PET-MAD-S 1.6 (machine-learned potential) gives Al$_2$GaInN$_4$ (Pmm2) a formation enthalpy of -1.0 eV/atom.